{"formula": "Nb2NiPt", "sg": "Pmm2", "case": "3 + 3 superlattice", "xc": "GGA-PBEsol", "V/N [Å³ per atom]": 14.9}
{"formula": "Ir3Si2", "sg": "P-3m1", "xc": "PET-OMat-S (machine-learned potential)", "V/N [Å³ per atom]": 14.5}
{"formula": "In2H2SeS", "sg": "P-1", "case": "2 + 2 superlattice", "xc": "PET-OMAD-S+D3(BJ) (machine-learned potential)", "remark": "doubtful: it relaxed to a cell whose proportions differ from the given one's by over 8%", "V/N [Å³ per atom]": 20.8}
{"formula": "gold(II) fluoride (AuF2)", "sg": "No. 71", "xc": "LDA", "V/N [Å³ per atom]": 14.5}